{"compound": "Mn3GaN", "space_group": "Pm-3m", "method": "r²SCAN", "CIE 1976 lightness": 72, "CIELAB a*": 2, "b* value": 0.00, "chroma C*": 2}